DFT results

When MgCd2HgSe4 (Pmm2) (+3% uniaxial strain along [010]) is calculated with PBE, the average volume per atom is 29.5 Å3/atom.

When SnGeSiS6 (Cc) (at 1 GPa) is calculated with LDA, the average volume per atom is 21.7 Å3/atom.

When Ga7YP8 (P3m1) is calculated with PBE, the average volume per atom is 22.1 Å3/atom.

We ran PBE on Ge2SSe3 (C2) and found that its average volume per atom is 28.6 Å3/atom.

When Ca2TiPtO6 (C2/m) (-0.5% biaxial strain in the (010) plane) is calculated with MACE-MPA-0+D3(BJ) (machine-learned potential), the average volume per atom is 11.2 Å3/atom.

We ran PBEsol on FeMn3Zn4 (P4/mmm) (+3% biaxial strain in the (001) plane) and found that its average volume per atom is 12.7 Å3/atom.

We ran PBE on GeZr2O6 (C222) and found that its average volume per atom is 22.7 Å3/atom.

We ran PBE+D3(BJ) on TaPtAs2Br2 (Pm) (+0.5% uniaxial strain along [010]) and found that its average volume per atom is 22.4 Å3/atom.